Calculated properties

| compound | space group | system | functional | result |
|---|---|---|---|---|
| rhombohedral CdGaSbTe | #160 | +0.75% (0001) biaxial strain | DFT (LDA) | strain energy per atom 1.006 meV atom⁻¹; mean biaxial stress (tension positive) 0.705 GPa |
| rhombohedral GeC | #166 | +3% (10-10) biaxial strain | DFT (r2SCAN) | strain energy per atom 27.19 meV atom⁻¹; mean biaxial stress (tension positive) 11.19 GPa |
| LiTiRhPb | F-43m | -0.5% uniaxial strain along [001] | DFT (PBEsol) | strain energy per atom 0.106 meV atom⁻¹; axial stress under uniaxial loading (tensile positive) -0.434 GPa |
| rhombohedral ordered Mg0.5Hg0.5S0.75Se0.25 | #160 | -3% (11-20) biaxial strain | DFT (PBEsol) | strain energy per atom 10.70 meV atom⁻¹; mean biaxial stress (tension positive) -2.268 GPa |